Ni4Fe (#71) / SCAN / calculated band gap 0.00 eV
Bi2Ti4O11 (C2/m), -1% biaxial strain in the (001) plane / HSE06 hybrid DFT / lowest optical phonon at the zone centre (negative if imaginary) -56.03 cm⁻¹
ordered BaMg1.5Zn0.5 (#166) / HSE06 hybrid DFT / calculated band gap 0.00 eV
CoYBN (#129) / MS1 / volume 11.2 Å³/atom